First-principles data

According to MACE-MPA-0 (machine-learned potential), rhombohedral ScZn₂SbO₆ (R3) (uniaxial strain ε = +2.4% along [0001]) has a volume of 11.6 Å³/atom.